Formula, System, Theory, Remark, Result
Mo((CH3)3CN)2(N(CH3)2)2 adsorbed on Si-terminated tetragonal MoSi2(112), -, r²SCAN+rVV10//rev-vdW-DF2, the same calculation in rev-vdW-DF2 missed its lab check, "energy of adsorption (negative = exothermic) -3.47 eV; formation energy relative to Mo(s), CH4(g), NH3(g) and H2(g) 8.53 eV"
atomic Cl adsorbed on α-cristobalite SiO2(101) with 4.9 F per nm², coverage of 0.61 nm⁻², ωB97M-V//r²SCAN+rVV10, not checked against measurements, "adsorption energy, defined as E(adsorbate/surface) − E(surface) − E(free adsorbate) -0.12 eV; adsorption energy per half Cl2 molecule consumed, free Cl2 as reference 1.13 eV"
N2 adsorbed on N-terminated ε-TaN(10-11), -, optB88-vdW//rev-vdW-DF2, the same calculation in rev-vdW-DF2 missed its lab check, energy of adsorption (negative = exothermic) -1.78 eV; energy of formation from NH3(g) and H2(g) -0.24 eV
Nb(CH3O)5 adspecies on the Si termination of NbSi2(10-12), -, rev-vdW-DF2, this method missed its lab check, "energy of adsorption (negative = exothermic) -2.50 eV; formation energy relative to Nb(s), CH4(g), H2O(g) and H2(g) 0.02 eV"
Ru(C2H5)Cp(CO)2 adsorbed on Ru(10-11), -, optB88-vdW//rev-vdW-DF2, "the same calculation in rev-vdW-DF2 missed its lab check; some starts fell apart, so it may be short-lived", "energy of adsorption (negative = exothermic) -3.17 eV; formation energy relative to Ru(s), CH4(g), H2O(g) and H2(g) 7.78 eV"
"SnCl4 adsorbed on bare NiSi(010), in the setting Pnma, whose b is the shortest axis", "coverage 0.89 per nm², intact", r²SCAN+rVV10, "not checked against measurements; partly dissociated, with a bond stretched by over 18%; the thin slab distorts; the surface is metastable, as it has a lower form; at best metastable, as a reacted form is lower in r2SCAN+rVV10", "adsorption energy, defined as E(adsorbate/surface) − E(surface) − E(free adsorbate) -3.70 eV"
"atomic O adsorbed on Si0.5Ge0.5(100), with OH on each dimer's Si and H on its Ge, on alternate sides of the row", coverage of 0.82 nm⁻², HSE06-D3//r²SCAN+rVV10, not checked against measurements; one random arrangement of the alloy; a bond of the surface opens, "adsorption energy, defined as E(adsorbate/surface) − E(surface) − E(free adsorbate) -6.49 eV; adsorption energy per half O2 molecule consumed, free O2 as reference -3.77 eV"
"(2,4-dimethylpentadienyl)(ethylcyclopentadienyl)ruthenium adsorbed on bare Co(0001)", "molecular adsorption, coverage 0.68 nm⁻²", r²SCAN+rVV10, "this method missed its lab check; partly dissociated, with a bond stretched by over 18%; at best metastable, as a reacted form is lower in r2SCAN+rVV10", "adsorption energy, defined as E(adsorbate/surface) − E(surface) − E(free adsorbate) -2.07 eV"
"HfCl4 on OH/H-terminated Ge(100)-(2×1), one of each per dimer, with the OH groups all on one side of the dimer row", "molecular adsorption, coverage 0.78 nm⁻²", RPA+rSE@PBEsol//r²SCAN+rVV10, "not checked against measurements; at best metastable, as a reacted form is lower in r2SCAN+rVV10", "adsorption energy, defined as E(adsorbate/surface) − E(surface) − E(free adsorbate) -1.81 eV"
MoO2Cl2 adsorbed on Mo(110) precovered with 6.2 O per nm², 1.12 nm² cell, rev-vdW-DF2, "this method missed its lab check on clean surfaces; the layer rearranges into a higher form than its reference, and a lower one may exist; an adsorbed state may be short-lived; it may split as it lands", energy of adsorption (negative = exothermic) -3.88 eV; adsorption energy relative to that on the clean surface (positive = destabilized) 1.11 eV
BuNH2 adsorbed on bare RuO2(110), "molecular adsorption, coverage 0.85 nm⁻²", vdW-DF2, the same calculation in r2SCAN+rVV10 missed its lab check, "adsorption energy, defined as E(adsorbate/surface) − E(surface) − E(free adsorbate) -2.11 eV"
Si2Cl6 adsorption on isolated single-layer h-BN without a substrate, "molecular adsorption, coverage 0.74 nm⁻²", HSE06-D3//r²SCAN+rVV10, not checked against measurements, "adsorption energy, defined as E(adsorbate/surface) − E(surface) − E(free adsorbate) -0.57 eV"
CH3NC(CH3)NCH2/CoSi(100) with mixed Co/Si termination, -, r²SCAN+rVV10//rev-vdW-DF2, the same calculation in rev-vdW-DF2 missed its lab check; the slab's lower magnetic state isn't used, "energy of adsorption (negative = exothermic) -3.41 eV; reaction energy to form it from the gases CH4, NH3 and H2 3.50 eV"
Si(100)-(2×1) with one F on each dimer atom and adsorbed H2O2, "molecular adsorption, coverage 0.85 nm⁻²", HSE06-D3//r²SCAN+rVV10, "not checked against measurements; at best metastable, as a reacted form is lower in r2SCAN+rVV10", "adsorption energy, defined as E(adsorbate/surface) − E(surface) − E(free adsorbate) -0.35 eV"
EtI adsorbed on bare β-Mo2N(001), "coverage 0.69 per nm², intact", r²SCAN+rVV10, "this method missed its lab check; the surface is metastable, as it has a lower form; at best metastable, as a reacted form is lower in r2SCAN+rVV10", "adsorption energy, defined as E(adsorbate/surface) − E(surface) − E(free adsorbate) -1.27 eV"
Hf(NMe2)4 adsorbed on bare GaN(10-10), "molecular adsorption, coverage 0.55 nm⁻²", rev-vdW-DF2//r²SCAN+rVV10, not checked against measurements, "adsorption energy, defined as E(adsorbate/surface) − E(surface) − E(free adsorbate) -4.11 eV"